Computed values

| Crystal | Symmetry | Functional | E_form [eV/atom] |
|---|---|---|---|
| wurtzite-stannite copper cadmium germanium sulfide | #31 | r2SCAN | -0.52 |
| Sr12Pd12Ag12Zn8Ga | Pm-3m | r2SCAN | -0.43 |
| CuFr3K2Sb2 | #166 | r2SCAN+rVV10 | -0.47 |
| SrN2 | I4/mmm | r2SCAN | -0.65 |